With r²SCAN+rVV10, we obtain for the (001) surface plane of Mn1 Ta2 (space group No. 139) (9.7 Å slab) a γ_surf of 3.66 J/m2.
Calculations on the (001) surface plane of Ba2 Cu1 O4 (space group No. 139) (12.8 Å slab) with rev-vdW-DF2 (remark: doubtful: it includes the strain energy of another functional's geometry) yield a γ_surf of 0.49 J/m2.
Calculations on RhPdIn2 (space group P4/mmm) with HSEsol yield a density of states within about 0.4 eV of the Fermi energy of 0.350 states/eV per atom.
With rigid-ion Morse (force field), we obtain for the (001) surface of GdScO3 (space group P21/m) (12.0 Å film) a γ_surf of 0.92 J/m2.